Calculated properties

Zn12SbAs7O24 [P1, triclinic] by SevenNet-0+D3(BJ) (machine-learned potential) -> incompressibility 24 GPa
Sc5Co2In4(100) slab [Pbam, orthorhombic], thickness t = 11.2 Å by hybrid DFT (HSE06) -> calculated band gap 0.00 eV
Hf2CSi [P6_3/mmc, hexagonal] by PET-OMat-S (machine-learned potential) -> single-crystal elastic constant C44 121.4 GPa, Poisson's ratio (Hill) 0.249, polycrystalline longitudinal sound velocity 5.262 km s⁻¹, polycrystalline transverse sound velocity 3.043 km s⁻¹, θ_D from elastic constants 402.4 K
Mg2ScPd3 [P4/mmm, tetragonal], neutral H_i defect, 24-atom host supercell by DFT (LDA) -> near-Fermi-level density of states (DOS, window half-width ≈ 0.4 eV) 0.437 states/eV per atom